crystal & method & remark & standard deviation over sites of the occupied Kohn-Sham defect level, charge 0 [eV] \\
\hline
oxygen vacancy (V_O) in amorphous indium magnesium oxide with In:Mg = 5:1 & HSE06 (relaxed in HSE06) & a learned potential made the glass; probably too shallow; leaves out levels buried in the valence band; some of its traps are shallow in r2SCAN, and may ionise in a larger cell & 0.28 \\